Simulation summary

At the r²SCAN+D3(BJ) level, TiZr₃S₄Se₄ (P3m1) shows a modulus of rigidity (Hill average) of 18.57 GPa, an E_VRH of 47.98 GPa, a C11 of 134.8 GPa, a C12 of 48.98 GPa, a C13 of 10.75 GPa and a C33 of 32.10 GPa.
At the GGA-PBEsol level, InAl₃PAs₃ (Pmm2) shows a modulus of rigidity (Hill average) of 36.70 GPa, an E_VRH of 93.97 GPa, a νH of 0.280, a Vickers hardness HV from an empirical formula of 5.541 GPa and a longitudinal wave velocity of the polycrystalline aggregate of 5.486 km s⁻¹.
According to GGA-PBEsol, BaMgLa₂O₅ (Immm) has a modulus of rigidity (Hill average) of 55.55 GPa, an E_VRH of 143.9 GPa, a νH of 0.295, a longitudinal wave velocity of the polycrystalline aggregate of 5.509 km s⁻¹ and a polycrystalline shear wave velocity of 2.970 km s⁻¹.
According to PET-OMat-S (machine-learned potential), Hf₃Rh₄Ni (P4/mmm) has a modulus of rigidity (Hill average) of 50.50 GPa, an E_VRH of 138.5 GPa, a C11 of 247.9 GPa, a C12 of 116.7 GPa, a C13 of 167.9 GPa and a C33 of 209.4 GPa.
According to Stillinger-Weber (force field), Hg₃Cd₃SSe₅ (P3m1) has a modulus of rigidity (Hill average) of 25.43 GPa, an E_VRH of 66.12 GPa, a C11 of 91.45 GPa, a C12 of 38.96 GPa, a C13 of 35.05 GPa and a C33 of 94.73 GPa.
According to r²SCAN, CsKOsO₄ (I4̄) (lattice fixed to that of CsRbOsO₄) has a modulus of rigidity (Hill average) of 3.86 GPa, an E_VRH of 10.53 GPa, a C11 of 24.72 GPa, a C12 of 8.65 GPa and a C13 of 8.35 GPa.
According to r²SCAN, HgGaSbSe (R3m) (lattice fixed to that of HgGaSbTe) has a modulus of rigidity (Hill average) of 21.28 GPa, an E_VRH of 51.78 GPa, a C11 of 59.15 GPa, a C12 of 15.31 GPa, a C13 of 11.88 GPa and a C33 of 79.07 GPa.
According to PET-OMat-S (machine-learned potential), Sc₃Pt₂In (P4/mmm) has a modulus of rigidity (Hill average) of 40.41 GPa, an E_VRH of 106.8 GPa, a C11 of 155.9 GPa, a C12 of 74.71 GPa, a C13 of 81.36 GPa and a C33 of 117.5 GPa.
According to vdW-DF3-opt2, NaCuSe (P6₃/mmc) has a modulus of rigidity (Hill average) of 22.70 GPa, an E_VRH of 57.96 GPa, a C11 of 124.7 GPa, a C12 of 58.66 GPa, a C13 of 17.09 GPa and a C33 of 38.73 GPa.
According to PET-OMat-S (machine-learned potential), NiZnAs (P4/nmm) has a modulus of rigidity (Hill average) of 41.10 GPa, an E_VRH of 108.8 GPa, a total energy with respect to the F4̄3m structure of 6.40 meV/atom, a νH of 0.323, a longitudinal wave velocity of the polycrystalline aggregate of 4.593 km s⁻¹ and a polycrystalline shear wave velocity of 2.347 km s⁻¹.
At the PET-OMat-S (machine-learned potential) level, Ag₂CdSnSTe₃ (Cm) (Cm atomic arrangement with 50% mixed pairs) shows a modulus of rigidity (Hill average) of 12.60 GPa, an E_VRH of 34.02 GPa, a highest Γ-point phonon frequency of the simulation cell of 299.8 cm-1, a total energy with respect to the Cm configuration with 67% unlike-atom pairs of 1.054 meV/atom, a νH of 0.350 and a longitudinal wave velocity of the polycrystalline aggregate of 3.138 km s⁻¹.
At the PET-MAD-S 1.6 (machine-learned potential) level, Pb₂MgSnSe₂S₂ (Pm) shows a modulus of rigidity (Hill average) of 25.61 GPa, an E_VRH of 65.06 GPa, a νH of 0.270, a longitudinal wave velocity of the polycrystalline aggregate of 3.577 km s⁻¹, a polycrystalline shear wave velocity of 2.008 km s⁻¹ and a Debye temperature from elastic wave velocities of 226.1 K.
According to PET-OMAD-S (machine-learned potential), CsAlTe2 (Ama2) has a modulus of rigidity (Hill average) of 2.75 GPa, an E_VRH of 7.21 GPa, a νH of 0.309, a longitudinal wave velocity of the polycrystalline aggregate of 1.595 km s⁻¹, a polycrystalline shear wave velocity of 0.838 km s⁻¹ and a Debye temperature from elastic wave velocities of 79.07 K.
According to PET-OMAD-S+D3(BJ) (machine-learned potential), Be₂CdSe₃ (Cc) has a modulus of rigidity (Hill average) of 33.93 GPa, an E_VRH of 87.61 GPa, a νH of 0.291, a longitudinal wave velocity of the polycrystalline aggregate of 4.681 km s⁻¹, a polycrystalline shear wave velocity of 2.541 km s⁻¹ and a Debye temperature from elastic wave velocities of 314.4 K.
According to r²SCAN, Cs₃SO₄F (P4̄3m) has a modulus of rigidity (Hill average) of 11.95 GPa, an E_VRH of 31.29 GPa, a C11 of 43.88 GPa, a C12 of 18.97 GPa and a C44 of 11.63 GPa.
According to MACE-MPA-0 (machine-learned potential), MoPO₄ (Cmcm) (under 15 GPa pressure) (remark: not the ground state) has a modulus of rigidity (Hill average) of 64.37 GPa, an E_VRH of 171.8 GPa, a νH of 0.335, a longitudinal wave velocity of the polycrystalline aggregate of 7.368 km s⁻¹, a polycrystalline shear wave velocity of 3.673 km s⁻¹ and a Debye temperature from elastic wave velocities of 550.5 K.
At the MACE-MPA-0 (machine-learned potential) level, V₆GaN (R3̄) shows a modulus of rigidity (Hill average) of 24.56 GPa, an E_VRH of 69.37 GPa, a C11 of 200.8 GPa, a C12 of 103.6 GPa, a C13 of 90.90 GPa and a C33 of 210.2 GPa.
According to SevenNet-l3i5 (machine-learned potential), Cr₂Fe₃Ni₄ (C2/m) has a modulus of rigidity (Hill average) of 50.89 GPa, an E_VRH of 136.7 GPa, a νH of 0.343, a longitudinal wave velocity of the polycrystalline aggregate of 5.026 km s⁻¹, a polycrystalline shear wave velocity of 2.455 km s⁻¹ and a Debye temperature from elastic wave velocities of 368.5 K.
At the r²SCAN level, ordered Mg₀.₄Cd₀.₆S (I4̄m2) shows a modulus of rigidity (Hill average) of 18.52 GPa, an E_VRH of 50.38 GPa, a C11 of 91.72 GPa, a C12 of 36.30 GPa and a C13 of 53.24 GPa.
At the SevenNet-l3i5 (machine-learned potential) level, La₂TaNbO₈ (C2) shows a modulus of rigidity (Hill average) of 46.26 GPa, an E_VRH of 121.8 GPa, a νH of 0.317, a longitudinal wave velocity of the polycrystalline aggregate of 5.095 km s⁻¹, a polycrystalline shear wave velocity of 2.640 km s⁻¹ and a Debye temperature from elastic wave velocities of 363.6 K.
According to MACE-MPA-0 (machine-learned potential), Ni₃Ag₃Ga₂ (Pmmm) has a modulus of rigidity (Hill average) of 40.89 GPa, an E_VRH of 110.2 GPa, a νH of 0.347, a longitudinal wave velocity of the polycrystalline aggregate of 4.340 km s⁻¹, a polycrystalline shear wave velocity of 2.100 km s⁻¹ and a Debye temperature from elastic wave velocities of 289.4 K.
According to GGA-PBEsol, In₂Ga₂S₃Te (Pm) has a modulus of rigidity (Hill average) of 23.69 GPa, an E_VRH of 58.44 GPa, a νH of 0.233, a longitudinal wave velocity of the polycrystalline aggregate of 3.596 km s⁻¹ and a polycrystalline shear wave velocity of 2.121 km s⁻¹.
At the MACE-MPA-0 (machine-learned potential) level, Ag3InAl2Se6 (I-42d) shows a modulus of rigidity (Hill average) of 14.73 GPa, an E_VRH of 40.02 GPa, a relative energy vs. I4̄ ordering of 0.290 meV/atom, a νH of 0.359, a longitudinal wave velocity of the polycrystalline aggregate of 3.647 km s⁻¹ and a polycrystalline shear wave velocity of 1.712 km s⁻¹.
At the SevenNet-0 (machine-learned potential) level, MnAg₂ (C2/m) shows a modulus of rigidity (Hill average) of 20.29 GPa, an E_VRH of 56.80 GPa, a νH of 0.400, a longitudinal wave velocity of the polycrystalline aggregate of 3.710 km s⁻¹, a polycrystalline shear wave velocity of 1.517 km s⁻¹ and a Debye temperature from elastic wave velocities of 198.8 K.
According to PET-OMat-S (machine-learned potential), V₂Fe (I4/mmm) has a modulus of rigidity (Hill average) of 77.51 GPa, an E_VRH of 205.7 GPa, a C11 of 291.2 GPa, a C12 of 172.9 GPa, a C13 of 133.4 GPa and a C33 of 320.6 GPa.
At the PET-MAD-S 1.6 (machine-learned potential) level, C₃Ge₁₂Si (R3m) shows a modulus of rigidity (Hill average) of 50.87 GPa, an E_VRH of 128.2 GPa, a C11 of 151.8 GPa, a C12 of 46.22 GPa, a C13 of 52.44 GPa and a C33 of 204.8 GPa.
At the EAM (force field) level, FeNiCu2 (I-4m2) shows a modulus of rigidity (Hill average) of 51.57 GPa, an E_VRH of 136.9 GPa, a C11 of 163.3 GPa, a C12 of 113.4 GPa, a C13 of 119.4 GPa and a C33 of 161.2 GPa.
At the MACE-MPA-0+D3(BJ) (machine-learned potential) level, MgCu₂I₄ (I4̄2m) shows a modulus of rigidity (Hill average) of 8.49 GPa, an E_VRH of 22.56 GPa, a C11 of 29.27 GPa, a C12 of 21.02 GPa, a C13 of 18.07 GPa and a C33 of 26.47 GPa.
At the MACE-MPA-0 (machine-learned potential) level, In₈P₄As₃Sb (P3m1) shows a modulus of rigidity (Hill average) of 22.76 GPa, an E_VRH of 60.12 GPa, a C11 of 86.53 GPa, a C12 of 46.42 GPa, a C13 of 33.15 GPa and a C33 of 104.8 GPa.
According to SevenNet-0 (machine-learned potential), Mo₂TiN (P6₃/mmc) has a modulus of rigidity (Hill average) of 40.93 GPa, an E_VRH of 116.2 GPa, a C11 of 314.0 GPa, a C12 of 227.8 GPa, a C13 of 185.3 GPa and a C33 of 332.3 GPa.
According to MACE-MPA-0 (machine-learned potential), TaPt6Ga (Amm2) has a modulus of rigidity (Hill average) of 81.03 GPa, an E_VRH of 218.8 GPa, a highest Γ-point phonon frequency of the simulation cell of 190.0 cm-1, a relative energy vs. P4/mmm ordering of 10.09 meV/atom, a νH of 0.350 and a longitudinal wave velocity of the polycrystalline aggregate of 4.308 km s⁻¹.
According to PET-OMAD-S (machine-learned potential), Al4Si2SeS (P1) has a modulus of rigidity (Hill average) of 29.01 GPa, an E_VRH of 75.17 GPa, a highest Γ-point phonon frequency of the simulation cell of 495.4 cm-1, a relative energy vs. I4̄ ordering of 33.02 meV/atom, a νH of 0.295 and a longitudinal wave velocity of the polycrystalline aggregate of 6.271 km s⁻¹.